With PBE0-D3(BJ)/SMD//B3LYP-D4, we obtain for Si–N bond cleavage in Si(NH2)3-N(CH3)SiH3 (a cluster model of SiCN) by HF2⁻ in aqueous solution (associative attack at 1 molar etchant, with 3 more water molecules included explicitly) (remark: this method missed its lab check) a Gibbs free energy of the product complex relative to the separated reactants at 25 °C of -22.8 kJ mol⁻¹.
With ωB97M-V/C-PCM//B3LYP-D4, we obtain for the reaction of Si(NH2)2F-NHSiH3 (SiN cluster model) with liquid water to break the Si-N bond (1 further explicit water, in pure water, associative path) (remark: this method missed its lab check) a Gibbs free energy of the product complex relative to the separated reactants at 25 °C of -53.4 kJ mol⁻¹.
Calculations on the Si–N scission reaction between F⁻ and a water-solvated silicon nitride cluster (Si(NH2)3-NH2) (associative attack at 1 molar etchant, with 3 more water molecules included explicitly) with LC-ωPBE-D3(BJ)/SMD//B3LYP-D4 (remark: this method missed its lab check) yield a Gibbs free energy of the product complex relative to the separated reactants at 25 °C of 6.8 kJ mol⁻¹.
Calculations on the Si–N scission reaction between F⁻ and a water-solvated silicon nitride cluster (Si(OH)2F-NHSiH3) (associative attack at 1 molar etchant, with 3 more water molecules included explicitly) with ωB97M-V/C-PCM//B3LYP-D4 (remark: this method missed its lab check) yield a Gibbs free energy of the product complex relative to the separated reactants at 25 °C of -25.1 kJ mol⁻¹.
With r2SCAN-D4/SMD//B3LYP-D4, we obtain for the attack by the O atom of aqueous NH2OH on Ga2O3 (modeled by the Ga(OH)2(H2O)-OGa(OH)2(H2O) cluster) with rupture of the Ga–O bond (extra explicit waters: 3, etchant: 1 M, path: new group binds to the metal first) (remark: this method missed its lab check; includes the metal's uptake of water; the metal may hold too few waters; forms with a further bridge, which can be much lower, were left out) a Gibbs free energy of the product complex relative to the separated reactants at 25 °C of -7.7 kJ mol⁻¹.
With LC-ωPBE-D3(BJ)/SMD//B3LYP-D4, we obtain for the aqueous cleavage of the Ti-O bond of TiF3-OTi(OH)3 (a cluster model of TiO2) by HCl (3 further explicit waters, etchant at 1 mol/L, its parts already together, a path on which the metal first binds the new group) (remark: this method missed its lab check; includes the metal's uptake of water; the metal may hold too few waters; forms with a further bridge, which can be much lower, were left out) a Gibbs free energy of the product complex relative to the separated reactants at 25 °C of -9.6 kJ mol⁻¹.
Calculations on the Si–Ge bond-breaking step in the wet etching of SiGe (modeled by the Si(GeH3)(OH)2-GeH3 cluster) by aqueous HO2⁻ with retention of the etchant's O–O bond (associative attack at 1 molar etchant, with 3 more water molecules included explicitly) with PBE0-D3(BJ)/SMD//B3LYP-D4 (remark: this method missed its lab check) yield a Gibbs free energy of the product complex relative to the separated reactants at 25 °C of -75.0 kJ mol⁻¹.
With ωB97M-V/C-PCM//B3LYP-D4, we obtain for the aqueous cleavage of the Si-N bond of Si(NH2)2F-NHSiH3 (a cluster model of silicon nitride) by HF (1 further explicit water, etchant at 1 mol/L, associative path) (remark: this method missed its lab check) a Gibbs free energy of the product complex relative to the separated reactants at 25 °C of -79.1 kJ mol⁻¹.